{"compound": "B4Ga2Mo2Ta", "space_group": "P42/mmc", "method": "r²SCAN", "density [g/cm³]": 9.53, "energy above competing phases [meV/atom]": 34, "cohesive energy [eV/atom]": 5.98, "states at Fermi level [per eV per atom]": 0.22}
{"compound": "GaMg8Se12Zn3", "space_group": "Cm", "method": "HSEsol", "theoretical band gap with spin-orbit coupling [eV]": 1.01, "density [g/cm³]": 3.91, "energy above competing phases [meV/atom]": 76}